DFT results

orthorhombic Co3PdNi2 [Amm2]; EAM (force field); lowest optical phonon at the zone centre (negative if imaginary) 88.20 cm⁻¹
K5CuO2Te [P4/mmm]; MACE-MPA-0 (machine-learned potential); elastic constant C44 4.60 GPa; Poisson's ratio (Hill average) 0.330; longitudinal speed of sound in a polycrystal 3.648 km/s; transverse speed of sound in a polycrystal 1.837 km/s; elastic Debye temperature 198.5 K